Calculated properties

Ca2SeTe [#194] by r²SCAN => magnetic moment per atom 0.00 μB per atom
Cl6K3Sc [#14] by r²SCAN+rVV10 => magnetic moment per atom 0.00 μB per atom
Au4LaNaO8 [#82] by r²SCAN => magnetic moment per atom 0.00 μB per atom
TaVO3(OH) [P21] by r²SCAN+rVV10 => magnetic moment per atom 0.00 μB per atom